Calculations on tetragonal Si3Ge(112) [diamond structure (110)] grown on tetragonal AlInP2(112) [zincblende (110)] with HSE06 (remark: not checked against measurements) yield an Ev(film) - Ev(substrate) of 0.68 eV and an Ec(film) - Ec(substrate) of -0.67 eV.

Calculations on Fd-3m Ge(110) on P-4m2 AlInP2(112) [zincblende (110)], fit 2 with HSE06 (remark: not checked against measurements) yield an Ev(film) - Ev(substrate) of 1.19 eV and an Ec(film) - Ec(substrate) of -0.28 eV.

Calculations on tetragonal CdSnAs2(100) grown on cubic ZnTe(100), fit 2 with HSE06 (remark: not checked against measurements) yield an Ev(film) - Ev(substrate) of 0.51 eV and an Ec(film) - Ec(substrate) of -1.34 eV.

Calculations on trigonal Mg3Sb2(0001) grown on tetragonal BaTe2(101) with r2SCAN+rVV10 with HSE06 band edges yield an Ev(film) - Ev(substrate) of 0.15 eV and an Ec(film) - Ec(substrate) of -0.41 eV.

With r2SCAN+rVV10 with HSE06 band edges, we obtain for monoclinic ScNbO4(11-1) grown on monoclinic YTaO4(11-1) an Ev(film) - Ev(substrate) of 0.04 eV and an Ec(film) - Ec(substrate) of -0.46 eV.

With r2SCAN+rVV10 with HSE06 band edges, we obtain for cubic TbN(100) grown on cubic NbFeSb(110) (remark: 4f levels left out) an Ev(film) - Ev(substrate) of -0.51 eV and an Ec(film) - Ec(substrate) of -1.04 eV.

With HSE06, we obtain for F-43m CdSe(110) on F-43m CdS(110) an Ev(film) - Ev(substrate) of 0.61 eV.

Calculations on tetragonal ZnCN2(110) grown on rhombohedral NaErS2(0001) with r2SCAN+rVV10 with HSE06 band edges (remark: 4f levels left out) yield an Ev(film) - Ev(substrate) of -1.88 eV and an Ec(film) - Ec(substrate) of -0.10 eV.